First-principles data

Calculations on gaseous NF2Cl (name: chlorodifluoroamine) with binary-encounter-Bethe (BEB) theory on G0W0 levels//ωB97X-D3(BJ) (remark: not checked against measurements) yield a total EI cross section (200 eV) of 6.13 Å², a total EI cross section (500 eV) of 3.89 Å² and a total EI cross section (1000 eV) of 2.44 Å².

With PBEsol, we obtain for the band of the umbrella of CH3 bonded to Si (3 modes per cell) at the reacting site before the step Cl* + SiMe3* → SiMe3Cl (earlier: SiMe3Cl dissociates at its bond to Cl) on bare Ir(111) (1.0 nm² cell) (remark: not checked against measurements) a surface-normal component of the infrared intensity per cell of 4.6 km/mol.

With r2SCAN ΔSCF, we obtain for a Ga atom (neighbours O at 1.85, 1.86 and 1.87 Å; H at 1.55 Å; nearest metal Ga at 3.04 Å; 1.55 Å from the defect) at an O vacancy holding one H (charge +1; as H on metal; the missing O was bonded to 3 Ga; nearest metals Ga at 1.9 Å, Ga at 2.1 Å, Ga at 2.4 Å, Ga at 3.4 Å and Ga at 3.6 Å) in a-In-Ga-O (cation ratio In:Ga = 1:5) (remark: not checked against measurements; a learned potential made the glass; includes a lasting rearrangement of the glass; without the cell's charged background, about 0.2 eV higher per unit of positive charge) a Ga 2p chemical shift in binding energy, referenced to the average of all Ga sites in the defect-free film of -0.33 eV.

Calculations on an F atom (bonded to C; one of 5 alike) of intact adsorbed hexafluoroacetylacetone (enol) on a-HfO2 (6.7 OH/nm²) (adsorbate coverage of 0.84 per nm²) with PBEsol ΔSCF on r2SCAN+rVV10 geometries (remark: not checked against measurements; one small patch, and a learned potential made the glass; at best metastable, as a reacted form is lower; a bond of the surface opens) yield a core-level F 1s binding-energy shift relative to F bonded to C in gaseous Hhfac, a mean over 5 such atoms of -1.59 eV.